With PBE, we obtain for zinc blende boron nitride (external pressure of 3 GPa) an effective mass of electrons of 0.39 mₑ.
Calculations on hexagonal Na3P (space group P63/mmc) with PBEsol yield a theoretical density of 1.807 g/cm^3, a mean nearest-neighbor separation of 2.865 Å, an a of 4.920 Å, a cell length c of 8.763 Å and a mean distance between the phosphorus site and the 11 closest atoms of 3.050 Å. In the lab, it shows a density of 1.75 g/cm³ (Na3As type, X-ray density) and a = 4.98, c = 8.797 Å (Na3As type).
Calculations on Al4PSbAs2 (space group I-4) with PBEsol yield a hole eff. mass (directional harmonic avg.) of 0.245 mₑ.
With PBEsol, we obtain for HfNb2Mo3N6 (space group P3m1) (-1.5% uniaxial strain along [1-100]) a mean atomic volume of 10.3 Å³ per atom.
With SevenNet-l3i5 (machine-learned potential), we obtain for HfTiMo2Si8 (space group Pm) (remark: without LO-TO splitting) a highest-frequency Γ mode without LO–TO splitting of 397 cm-1.
With PBEsol, we obtain for As3Fe2AlO9 (space group Cmmm) an electronic density of states near the Fermi level (within about 0.4 eV) of 0.453 states/eV per atom, a spin polarisation of the electronic states near the Fermi level of -23.77 % and a largest local spin magnetic moment μ_spin of 2.118 μ_B.
Calculations on TaCrP8 (space group C2) with r2SCAN yield an electronic density of states near the Fermi level (within about 0.2 eV) of 0.240 states/eV per atom.
With r2SCAN, we obtain for gamma-silicon nitride (space group Fd-3m) a lowest optical phonon frequency at Γ (imaginary shown as negative) of 318.8 cm-1.